Calculated properties

SrAuBi in P63/mmc, +0.5% biaxial strain in the (10-10) plane by SevenNet-l3i5 (machine-learned potential) → energy relative to the unstrained cell 0.206 meV/atom, mean in-plane stress, positive in tension 0.210 GPa